Simulation summary

Calculations on Ca2Mg2As2O [I4/mmm] with HSE06 yield a theoretical least direct gap of 1.77 eV. Calculations on zirconium nitride iodide [P2<sub>1</sub>/m] with HSE06 yield a theoretical least direct gap of 2.69 eV. Calculations on Tl<sub>2</sub>Cu<sub>2</sub>SnSe<sub>4</sub> [Ccce] (spin-unpolarized) with r2SCAN+rVV10 yield a theoretical least direct gap of 0.29 eV. With r2SCAN+rVV10, we obtain for Be<sub>2</sub>OF<sub>2</sub> [Cmc2<sub>1</sub>] a theoretical least direct gap of 8.57 eV. Calculations on Cu<sub>2</sub>IBr [P-4m2] with HSE06 yield a theoretical least direct gap of 2.35 eV. With r2SCAN, we obtain for MgMn4BeAs4 [P-4m2] a theoretical least direct gap of 0.48 eV. With PBE, we obtain for Tl<sub>3</sub>TaS<sub>4</sub> [P6<sub>3</sub>] a theoretical least direct gap of 3.08 eV. Measurements on Tl3TaS4 (I-43m) find a band gap of 2.6 eV. With r2SCAN, we obtain for MgS<sub>2</sub> [Pnnm] a theoretical least direct gap of 2.32 eV.